| crystal | system | method | remark | result |
|---|---|---|---|---|
| amorphous HfO2 with 6.7 OH per nm² | tetraisopropoxohafnium adsorbed on a full inhibitor layer of (dimethylamino)trimethylsilane (bound by SiMe3(NMe2) + H* → SiC3H9* + C2H7N; 2.5 per nm²), less one molecule per cell,, 1.19 nm² cell | r2SCAN+rVV10 | not checked against measurements; one patch of a glass that a learned potential made | molecular ΔE_ads (negative for binding) -1.24 eV |
| bare Ru(0001) surface | reaction C3H8N* + H2O → NMe3 + OH* at a full inhibitor layer of trimethylamine (bound by NMe3 → C3H8N* + ½ H2; 3.2 per nm²), 1.57 nm² cell | r2SCAN+rVV10 | - | q_Bader of the reacting C atom at the transition state -0.02 e; q_Bader of the reacting N atom at the transition state -1.01 e; q_Bader of the reacting O atom at the transition state -1.15 e; q_Bader of the reacting H atom at the transition state 0.43 e |
| methylated amorphous SiO2 (a model of SiOCH), with 2.8 Si-CH3 and 1.4 OH per nm² | reaction [C7H17NO2Si]H* + Ru(EtCp)2 → [C7H17NO2Si]Ru(EtCp)* + EtCpH (Ru(EtCp)2 = bis(ethylcyclopentadienyl)ruthenium) at a full inhibitor layer of (3-aminopropyl)triethoxysilane (bound by APTES + H* → SiC7H18NO2* + C2H6O; 0.7 per nm²), 1.45 nm² cell, gas at 10 Pa | transition-state theory on optB88-vdW//r2SCAN+rVV10 | not checked against measurements; an unconfirmed saddle; one patch of a glass that a learned potential made; the separated products may be too high; the slab may have a lower form; with estimated vibrations | log10 of net reaction events per site per second at 150 °C, disregarding competing reactions -18.1; log10 of net reaction events per site per second at 250 °C, disregarding competing reactions -13.8; log10 of net reaction events per site per second at 350 °C, disregarding competing reactions -10.9 |
| pristine TiN(100) | H2 adsorbed on a full inhibitor layer of 1-hexyne (bound by BuCCH → C6H9* + ½ H2; 5.6 per nm²), 1.78 nm² cell, gas at 10 Pa | transition-state theory on rev-vdW-DF2//r2SCAN+rVV10 | r2SCAN+rVV10 missed its lab check on layers' densities and losses; may be too slow, as its settled product isn't used | log10 θ_eq of the intact molecule at 250 °C, neglecting reactions -7.8 |
| W(110) with a (2×1) overlayer of 0.5 ML O in threefold hollow sites | bis(ethylcyclopentadienyl)ruthenium adsorbed on a full inhibitor layer of (dimethylamino)trimethylsilane (bound by SiMe3(NMe2) → SiC3H9* + C2H6N*; 1.2 per nm²), 1.70 nm² cell, gas at 10 Pa | transition-state theory on rev-vdW-DF2//r2SCAN+rVV10 | not checked against measurements; with estimated vibrations | log10 θ_eq of the intact molecule at 250 °C, neglecting reactions -6.2 |